Formula	Symmetry	Case	Functional	Remark	Result
CdIn₂S₂Se₂	C2	substitutional Pb on the In site (site 1 of 2), site fraction 1/10	r2SCAN	-	net spin moment of the cell 1 μB; largest spin moment on one atom 0.173 μB
NbPd (110)	P4/mmm	t_film = 11.8 Å	PBEsol	-	density of states within about 0.2 eV of the Fermi level 0.882 states/eV per atom
V₄HfTiO₁₀	Amm2	neutral O monovacancy (next to 1 Hf and 2 V), 48-atom supercell	HSE06	-	calculated widest gap near the Fermi level 1.271 eV; calculated gap between filled and empty levels 1.271 eV; largest spin moment on one atom 1.647 μB
InGa₅N₄As₂	Cm	neutral N-on-As antisite (next to 3 Ga and 1 In), 36-atom supercell, referenced to the pure elements	mBEEF	doubtful: it includes the strain energy of another functional's geometry	defect formation energy -0.75 eV
Cs₂RbMnO₄ (100)	Imm2	t_film = 6.3 Å	r2SCAN+rVV10	-	electron affinity 1.48 eV
NbMoCr4	F-43m	neutral Mo-on-Cr antisite, 24-atom cell, from the pure elements	r2SCAN+rVV10	-	defect formation energy 0.29 eV
Nb₆MoCr (100)	I4/mmm	t_film = 4.5 Å	r2SCAN	doubtful: the cells may be in different spin or electronic states, so their differences needn't come from the stated change	density of states within about 0.2 eV of the Fermi level 1.366 states/eV per atom
Mg₂Sc₂Ag₃Zn	P4̄m2	neutral Sc monovacancy, 32-atom supercell, referenced to the pure elements	PET-OMat-S (machine-learned potential)	-	defect formation energy 1.94 eV
Ti3VGe4Si4	C2	neutral Si-on-Ge antisite (next to 3 Ge, 2 Si, 2 Ti and 3 V), 36-atom cell, from the pure elements	SOGGA11	doubtful: it includes the strain energy of another functional's geometry	defect formation energy -0.04 eV
Rh₅Zn (101)	P4/mmm	t_film = 13.1 Å	r2SCAN+D3(BJ)-ATM	-	density of states within about 0.2 eV of the Fermi level 1.351 states/eV per atom
In₆NPSb₄	Pmm2	neutral In monovacancy (next to 1 N), 24-atom supercell	LDA	-	density of states within about 0.4 eV of the Fermi level 0.376 states/eV per atom
TiAu₂	I4/mmm	-	OFR2	-	density of states within about 0.4 eV of the Fermi level 0.559 states/eV per atom; spin polarisation near the Fermi level 40.80 %; largest spin moment on one atom 0.392 μB
SrGa₆	P4/nbm	-	HSE06	doubtful: it includes the strain energy of another functional's geometry	energy of formation -0.27 eV per atom
YTi₂Co₃	P4/mmm	substitutional Sc on the Ti site, site fraction 1/8	r2SCAN	-	lattice constant a 3.097 Å; lattice constant c 9.570 Å; mean distance from the doped site to its 8 nearest neighbours 2.671 Å; change in volume per atom 5.351 %
BaCu₂Al₃	Cmcm	substitutional Au on the Cu site, site fraction 1/8	r2SCAN+rVV10	-	substitution energy -0.64 eV
TaSn₃S₈	C2/m	substitutional As on the S site (site 3 of 4), site fraction 1/24	r2SCAN+D3(BJ)	-	lattice constant a 13.44 Å; lattice constant b 3.595 Å; lattice constant c 12.84 Å; mean distance from the doped site to its 3 nearest neighbours 2.642 Å; change in volume per atom 0.692 %
Ti3Ge	Cmcm	(001) surface, 9.1 Å film	LDA	-	surface energy 2.15 J/m²
HfZr5Ru4	P4/mmm	-	PBEsol	-	density of states within about 0.2 eV of the Fermi level 0.530 states/eV per atom
Mo₂Ir₃Si₄	Imm2	-	LDA	-	density of states within about 0.4 eV of the Fermi level 0.511 states/eV per atom
Rh₄Co	C2/m	-	EV93	-	net moment 0.48 μB per atom
Co₄Ni	C2/m	-	MS-PBEl	-	density of states within about 0.2 eV of the Fermi level 0.880 states/eV per atom; spin polarisation near the Fermi level -68.45 %; largest spin moment on one atom 1.823 μB
CaAu8Al4	C2/m	-	r2SCAN	-	density of states within about 0.4 eV of the Fermi level 0.299 states/eV per atom
NbO	Pm-3m	Sc substituting for Nb, 1 in 12	N12	-	density of states within about 0.4 eV of the Fermi level 0.342 states/eV per atom
NiNbO₄	C2/m	-	optPBE-vdW	-	density of states within about 0.4 eV of the Fermi level 0.397 states/eV per atom